Computed values

When the gas-phase dissociation Mg(NH2)(NEtMe)⁻ → Mg(NH2)⁻ + NEtMe is calculated with ωB97M-V//ωB97X-D3(BJ) (remark: not checked against measurements), the dissociation energy D_0 is 2.05 eV. We ran ωB97M-V//ωB97X-D3(BJ) on the dissociation of TiF4(CO)⁻ into TiF3(CO)⁻ and F in the gas phase (remark: not checked against measurements) and found that its dissociation energy D_0 is 5.30 eV. We ran ωB97M-V//ωB97X-D3(BJ) on the Si(SiCl3)⁺ (rearranged) + Cl dissociation channel of gas-phase Si(SiCl3)Cl⁺ (remark: not checked against measurements) and found that its dissociation energy D_0 is 3.03 eV. We ran ωB97M-V//ωB97X-D3(BJ) on the gas-phase dissociation SiMeI2⁺ → SiI2⁺ + CH3 (remark: not checked against measurements) and found that its dissociation energy D_0 is 3.90 eV. We ran ωB97M-V//ωB97X-D3(BJ) on the gas-phase dissociation Ga(EtCp)Me2⁺ (rearranged) → GaMe2 + EtCp⁺ (remark: not checked against measurements; a ground state's spin is unsure) and found that its dissociation energy D_0 is 3.47 eV. When the gas-phase dissociation V(SiH3)Cl3⁻ → V(SiH3)Cl2⁻ + Cl is calculated with ωB97M-V//ωB97X-D3(BJ) (remark: not checked against measurements; unsure, as CCSD(T) disagrees), the dissociation energy D_0 is 4.16 eV. We ran ωB97M-V//ωB97X-D3(BJ) on the dissociation of gaseous SnH(NH2)⁻ into SnH and NH2⁻ (remark: not checked against measurements) and found that its dissociation energy D_0 is 2.99 eV. When the gas-phase dissociation InMe(acac)⁻ → In(acac) + CH3⁻ (acac: acetylacetonato) is calculated with ωB97M-V//ωB97X-D3(BJ) (remark: not checked against measurements), the dissociation energy D_0 is 2.25 eV. We ran ωB97M-V//ωB97X-D3(BJ) on the dissociation of gaseous ZnH(CF3)⁻ into ZnH and CF3⁻ (remark: not checked against measurements) and found that its dissociation energy D_0 is 1.68 eV. When the separation of Zn(OH)⁺ into Zn⁺ and OH fragments in vacuum is calculated with ωB97M-V//ωB97X-D3(BJ) (remark: not checked against measurements), the dissociation energy D_0 is 2.53 eV. When the gas-phase dissociation ZrF4(NMe3)⁺ (in loosely held pieces) → ZrF3(NMe3) + F⁺ is calculated with ωB97M-V//ωB97X-D3(BJ) (remark: not checked against measurements), the dissociation energy D_0 is 15.58 eV. When removal of one neutral NH2 fragment from the free HfF(NH2)⁻ ion to leave HfF⁻ is calculated with ωB97M-V//ωB97X-D3(BJ) (remark: not checked against measurements), the dissociation energy D_0 is 4.74 eV. When the reaction ZrCl3I⁺(g) → ZrCl3⁺(g) + I(g) is calculated with ωB97M-V//ωB97X-D3(BJ) (remark: not checked against measurements), the dissociation energy D_0 is 1.35 eV. We ran ωB97M-V//ωB97X-D3(BJ) on the reaction H2CS⁺(g) → HCS⁺(g) + H(g) (remark: not checked against measurements) and found that its dissociation energy D_0 is 2.24 eV. When removal of one neutral CF3 fragment from the free C2F5I⁻ ion to leave CF2I⁻ (parent molecule: pentafluoroiodoethane) is calculated with ωB97M-V//ωB97X-D3(BJ) (remark: not checked against measurements), the dissociation energy D_0 is 2.76 eV. When the gas-phase dissociation Ru(allyl)Cl(CO)3⁻ (rearranged) → Ru(allyl)(CO)3⁻ + Cl is calculated with ωB97M-V//ωB97X-D3(BJ) (remark: not checked against measurements), the dissociation energy D_0 is 2.68 eV. When the gas-phase dissociation Ir(allyl)(CO)3⁻ (rearranged) → Ir(CO)3 + allyl⁻ is calculated with ωB97M-V//ωB97X-D3(BJ) (remark: not checked against measurements), the dissociation energy D_0 is 3.07 eV. We ran ωB97M-V//ωB97X-D3(BJ) on the gas-phase dissociation Zr(NH2)3(NMe2)⁺ → Zr(NH2)2(NMe2) + NH2⁺ (remark: not checked against measurements) and found that its dissociation energy D_0 is 8.27 eV. When the gas-phase dissociation InOF⁻ → InF + O⁻ is calculated with ωB97M-V//ωB97X-D3(BJ) (remark: not checked against measurements), the dissociation energy D_0 is 2.47 eV. We ran ωB97M-V//ωB97X-D3(BJ) on the gas-phase dissociation n-C6H14⁺ → CH3CH2CHCH2CH2CH3 + H⁺ (parent molecule: hexane) (remark: not checked against measurements) and found that its dissociation energy D_0 is 7.76 eV. When the gas-phase dissociation MoClBr2⁺ → MoClBr + Br⁺ is calculated with ωB97M-V//ωB97X-D3(BJ) (remark: not checked against measurements), the dissociation energy D_0 is 6.00 eV. We ran ωB97M-V//ωB97X-D3(BJ) on the gas-phase fragmentation of LiCl⁺ to Cl⁺ and neutral Li (remark: not checked against measurements) and found that its dissociation energy D_0 is 8.14 eV. We ran ωB97M-V//ωB97X-D3(BJ) on the gas-phase dissociation ZnCl(Me-amd)⁺ → ZnCl + Me-amd⁺ (rearranged) (Me-amd: N,N'-dimethylacetamidinato) (remark: not checked against measurements) and found that its dissociation energy D_0 is 4.06 eV. We ran ωB97M-V//ωB97X-D3(BJ) on the splitting of Bi(SH)3⁺ in vacuum into neutral Bi(SH)2 and the SH cation (remark: not checked against measurements) and found that its dissociation energy D_0 is 4.10 eV. When the dissociation of gaseous SnOF2⁺ into SnOF and F⁺ is calculated with ωB97M-V//ωB97X-D3(BJ) (remark: not checked against measurements), the dissociation energy D_0 is 10.32 eV. We ran ωB97M-V//ωB97X-D3(BJ) on the gas-phase dissociation BH(NMe3)⁺ → B(NMe3) + H⁺ (remark: not checked against measurements) and found that its dissociation energy D_0 is 11.44 eV. When the gas-phase dissociation BiOF⁺ → BiO⁺ + F is calculated with ωB97M-V//ωB97X-D3(BJ) (remark: not checked against measurements), the dissociation energy D_0 is 2.31 eV. We ran ωB97M-V//ωB97X-D3(BJ) on the dissociation of TiCl3(NC4H8)⁻ into TiCl2(NC4H8)⁻ and Cl in the gas phase (ligand: pyrrolidino) (remark: not checked against measurements) and found that its dissociation energy D_0 is 4.99 eV. When the gas-phase dissociation SnMe(OMe)⁻ → Sn(OMe) + CH3⁻ is calculated with ωB97M-V//ωB97X-D3(BJ) (remark: not checked against measurements), the dissociation energy D_0 is 3.10 eV. We ran ωB97M-V//ωB97X-D3(BJ) on the gas-phase dissociation Ge(allyl)Me3⁺ → Ge(allyl)Me2⁺ + CH3 (remark: not checked against measurements) and found that its dissociation energy D_0 is 1.48 eV. When the gas-phase dissociation HfCpCl⁺ → HfCp + Cl⁺ is calculated with ωB97M-V//ωB97X-D3(BJ) (remark: not checked against measurements), the dissociation energy D_0 is 11.92 eV. We ran ωB97M-V//ωB97X-D3(BJ) on the gas-phase dissociation SiCl3(dmp)⁺ → SiCl3 + dmp⁺ (rearranged) (dmp: 3-dimethylaminopropyl) (remark: not checked against measurements) and found that its dissociation energy D_0 is 1.23 eV.